Simulation summary

- Mn6AlGaC2 [Fm-3m]: r²SCAN (remark: doubtful) Mn3AlC–Mn3GaC mixing energy (Pm-3m endmembers as reference) 1.209 meV per atom